Crystal; Symmetry; Method; Result; experiment
Y-Ni-Ga compound YNiGa4; No. 63; r2SCAN; "density 7.02 g/cm³; energy above competing phases 8 meV/atom; cohesive energy 3.92 eV/atom; states at Fermi level 0.30 per eV per atom"; -
bismuth scandium oxide Bi3ScO6; No. 206; r2SCAN; "density 8.09 g/cm³; energy above competing phases 123 meV/atom; cohesive energy 4.60 eV/atom"; -
Fe-Co compound FeCo2; No. 123; r2SCAN; "density 8.54 g/cm³; energy above competing phases 13 meV/atom; cohesive energy 4.84 eV/atom; states at Fermi level 0.72 per eV per atom"; -
defect chalcopyrite cadmium indium telluride; -; r2SCAN; "density 5.56 g/cm³; energy above competing phases -18 meV/atom; cohesive energy 2.65 eV/atom"; density 5.8 g/cm³
Sc-Ag compound Sc5Ag3; No. 123; r2SCAN; "density 5.37 g/cm³; energy above competing phases 25 meV/atom; cohesive energy 3.78 eV/atom; states at Fermi level 0.68 per eV per atom"; -
magnesium aluminum sulfide Mg2Al2S5; No. 164; r2SCAN+rVV10; "density 2.44 g/cm³; energy above competing phases 29 meV/atom; cohesive energy 4.39 eV/atom"; -
potassium scandium telluride KScTe4; No. 125; r2SCAN; "density 5.07 g/cm³; energy above competing phases 34 meV/atom; cohesive energy 3.28 eV/atom"; -
Ti2CSe; No. 194; r2SCAN; "density 5.78 g/cm³; energy above competing phases -72 meV/atom; cohesive energy 6.10 eV/atom; states at Fermi level 0.28 per eV per atom"; -
zinc manganese iron oxide ZnMnFe4O8; No. 216; r2SCAN; "density 5.20 g/cm³; energy above competing phases 23 meV/atom; cohesive energy 5.00 eV/atom"; Mn0.5Zn0.5Fe2O4 (alloy, spinel, Fd-3m): density 5240.5 kg/m³, or 5.2405 g/cm³ (powder, nanostructure, X-ray density, nanocrystalline, nominal composition, secondary Fe2O3 phase present, X-ray diffraction)
Y4P3; R-3m; r2SCAN; "density 4.23 g/cm³; energy above competing phases 26 meV/atom; cohesive energy 5.40 eV/atom; states at Fermi level 0.30 per eV per atom"; -
AlGeTe; R-3m; r2SCAN+rVV10; "density 4.47 g/cm³; energy above competing phases -36 meV/atom; cohesive energy 3.77 eV/atom"; -
Ta3Ti5Sr3LiO21; No. 36; r2SCAN; "density 5.72 g/cm³; energy above competing phases 27 meV/atom; cohesive energy 6.73 eV/atom"; -